1. Ge (germanium): r²SCAN volumetric mass density 5.28 g/cm^3, signed distance to the hull of all other phases (positive above) 1 meV atom⁻¹, E_coh 3.88 eV atom⁻¹; vs expt.: density = 5.323 g/cm³ (diamond cubic, 293 K), cohesive energy = 377 kJ/mol
2. CaY4Zn5 (space group P4/mmm): r²SCAN magnetization M 0.00 μB per atom
3. In2O (indium(I) oxide) (space group P4/nmm, no. 129): r²SCAN calculated VBM–CBM gap 0.00 eV
4. Ta4Nb2C5 (tantalum niobium carbide) (space group C2/m, no. 12): r²SCAN mean atomic volume 12.0 A^3/atom